Task: estimate the ωB97X-D3(BJ) result for gaseous Y(SH) (name: (sulfanyl)yttrium).
Answer: Y-S distance 2.480 Å